[r2SCAN + Boltzmann transport with a constant mean free path] Ca5Ir (Pnma), r2SCAN structure, axes c < a < b (remark: not checked against measurements): three-axis average of the transverse orbital MR at a field-mean free path product of 100 T nm = 6.9 %, three-axis average of the transverse orbital MR at a field-mean free path product of 1000 T nm = 110 %, ordinary (orbital) longitudinal magnetoresistance averaged over three axes at a field–mean-free-path product of 100 T nm = 4.5 %, ordinary (orbital) longitudinal magnetoresistance averaged over three axes at a field–mean-free-path product of 1000 T nm = 49 %
[r2SCAN with semicore states] amorphous ternary oxide containing gallium and zinc in a mole ratio of 5 to 1, Ga atom (bonded to 5 O at 1.87 to 2.16 Å), sample 1, generated by quenching, no defect introduced (remark: such values missed their lab check; a learned potential made the glass): gallium-71 quadrupolar coupling C_Q = 17.1 MHz
[r2SCAN+rVV10] La-doped wurtzite AlN with La on 8.33% of cation sites, (0001) thin film, in-plane biaxial strain 0%, one Al44La4N48 quasirandom supercell, homogeneous ferroelectric switching along the path through the planar h-BN-like configuration (remark: this method missed its lab check; real films switch at far lower fields): intrinsic switching field from the maximum slope of the energy path, forward = 37.4 MV/cm, Ec,int from the path's maximum slope, backward direction = 36.8 MV/cm
[HSE06 on r2SCAN geometries] amorphous ternary oxide containing indium and gallium in a mole ratio of 1 to 5, O atom (neighbours Ga at 1.81 Å (which has 4 O), Ga at 1.85 Å (4 O), In at 2.15 Å (5 O); 2.57 Å from the defect) at interstitial H (charge 0; as H on metal; nearest metals Ga at 2.2 Å, Ga at 2.9 Å, In at 3.1 Å, Ga at 3.3 Å and Ga at 3.3 Å) (remark: a learned potential made the glass; the structure isn't a minimum in HSE06; this form is never the stable one in HSE06): ¹⁷O Fermi contact term = -17.7 MHz, smallest-magnitude principal value of the ¹⁷O hyperfine tensor = -9.4 MHz, oxygen-17 principal hyperfine parameter A of intermediate magnitude = -9.8 MHz, principal value of A(¹⁷O) with the largest magnitude = -33.9 MHz
[r2SCAN ΔSCF on r2SCAN+rVV10 geometries] pristine (-111) facet of m-ZrO2, C atom (in C2H6N; bonded to 3 H and N; C-N 1.43 Å) of reacted Zr(NMe2)4 (split into C6H18N3Zr (on O and Zr) and C2H6N (on Zr)), areal coverage of 0.75 per square nanometer (remark: its lab check passed, but had no case like this; other products may be lower): BE(C 1s) relative to E_vac of the surface prior to adsorption (single-line experimental calibration) = 290.35 eV
[rev-vdW-DF2] an adlayer of CH on Al/Sc-terminated Al3Sc(111), 1.16 nm² cell (remark: not checked against measurements; the surface itself rearranges; lies above a mixture of thinner and denser layers in rev-vdW-DF2): mean formation energy per adsorbate at 6.9 per nm², against CH4(g) and H2(g) = 1.21 eV
[transition-state theory on r2SCAN+rVV10] amorphous SiO2 with 4.1 Si-CH3 groups/nm², reaction MoOCl4 → MoOCl3* + Cl* (opening one of the surface's Si-O bonds), 10 Pa gas pressure, 1.45 nm² cell (remark: this method missed its lab check on sticking probabilities; a higher saddle may lie on the way; may include the release of crowding strain; one patch of a glass that a learned potential made; the product can fall back, so it assumes a further step that takes 1 s; the slab may have a lower form; with estimated vibrations): log10 of the net rate per site in s⁻¹ at 150 °C, ignoring competing reactions = -18.6, log10 of the net rate per site in s⁻¹ at 250 °C, ignoring competing reactions = -17.6, log10 of the net rate per site in s⁻¹ at 350 °C, ignoring competing reactions = -16.9, log10 of the net rate per site in s⁻¹ at 450 °C, ignoring competing reactions = -16.4
[r2SCAN-D4//ωB97X-D3(BJ)] electron-impact ion-pair dissociation of gas-phase [MgF2]2 into MgF2⁺ and MgF2⁻ (remark: not checked against measurements): Eth (thermochemical, 0 K) = 13.95 eV
[harmonic transition-state theory on optB88-vdW//rev-vdW-DF2] CHNH2* → CHNH* + H* on Al/Co-terminated CoAl(110) (remark: the same calculation in rev-vdW-DF2 missed its lab check on barriers): log₁₀ of the forward rate constant kf (s⁻¹) at 200 °C = 6.3, log₁₀ of the forward rate constant kf (s⁻¹) at 300 °C = 7.5, log₁₀ of the forward rate constant kf (s⁻¹) at 400 °C = 8.4, log10 of the reverse rate constant in s⁻¹ at 300 °C, per site at unit coverages = -2.6
[PBEsol on r2SCAN+rVV10 geometries] a free-standing (101) film of 12 cation layers cut from polar orthorhombic (Pca21) Hf0.5Zr0.5O2, polar axis c, Hf and Zr in alternate planes, with 1 × (OH⁻ added on the positive face and H⁺ added on the negative face) per 37 Å² cell (remark: not checked against measurements): surface energy γ (mean of both faces, relative to the crystal and free H2O at 0 K) = 1.19 J m⁻², relative energy ΔE taking the bulk m-phase (P21/c) and isolated H2O at 0 K as zero = 283.8 meV per cation, bulk energy difference ΔE, parent phase minus monoclinic (P21/c) phase = 55.2 meV per cation, E(products) − E(reactants) per pair of charges put on the faces when the bare slab takes up H2O = -3.454 eV
[ωB97M-V//ωB97X-D3(BJ)] gas-phase dissociation Ge(OMe)4⁺ → Ge(OMe)3⁺ + OCH3 (remark: not checked against measurements): ΔE of dissociation at 0 K = 1.39 eV
[r2SCAN + Boltzmann transport with a constant mean free path] IrGe4 (iridium germanide) (P3121), relaxed using the r2SCAN functional (remark: this method missed its lab check; so anisotropic that a polycrystal's value can lie far from the mean): ordinary Hall coefficient R0 at 295 K in a weak field parallel to a (negative for electron-like carriers) = 10.0 ×10⁻¹⁰ m³/C, ordinary Hall resistivity per unit field ρH/B at 295 K for weak B along c (negative for electron-like conduction) = 46.9 ×10⁻¹⁰ m³/C, ordinary RH at 295 K (low-field limit, directional average, negative if electron-like) = 22.3 ×10⁻¹⁰ m³/C